First-principles data

GFN1-xTB (tight binding) gives rock-salt aluminum phosphide an E − EWZ of 179.1 meV atom⁻¹.

r2SCAN+D3(BJ) gives ZnO (P63/mmc) (remark: doubtful: it includes the strain energy of another functional's geometry) an E − EWZ of 296.3 meV atom⁻¹.

GFN1-xTB (tight binding) gives InN (indium nitride) (P-6m2) an E − EWZ of 384.6 meV atom⁻¹.

WC predicts that AlN (aluminum nitride) (Fm-3m) (remark: doubtful: it includes the strain energy of another functional's geometry) has an E − EWZ of 117.0 meV atom⁻¹.

PET-OMat-S (machine-learned potential) gives MgO (F-43m) an E − EWZ of 27.93 meV atom⁻¹.

PBEsol gives zinc-blende boron phosphide an E − EWZ of -9.41 meV atom⁻¹.

GFN1-xTB (tight binding) gives GaN (gallium nitride) (P63/mmc) an E − EWZ of 430.2 meV atom⁻¹.

GFN1-xTB (tight binding) gives zinc-blende silver iodide (relaxed from I-4m2) an E − EWZ of -1.59 meV atom⁻¹.

PBE predicts that zinc-blende ZnSe (F-43m) has an E − EWZ of -4.66 meV atom⁻¹.

SCAN predicts that zinc-blende aluminum arsenide has an E − EWZ of -8.23 meV atom⁻¹.

MACE-MPA-0 (machine-learned potential) predicts that zinc-blende tungsten mononitride has an E − EWZ of 265.9 meV atom⁻¹.

PET-OMAD-S (machine-learned potential) predicts that δ′-niobium nitride (P63/mmc) has an E − EWZ of -457.9 meV atom⁻¹.